According to PBEsol+DMFT, the Lu_Ca defect in CaTi₂O₄ (space group Cmcm) (on 1 of 6 sublattice sites) has a largest lasting moment of a d shell in the paramagnet of 0.335 μB and a largest instantaneous moment of a d shell of 1.386 μB.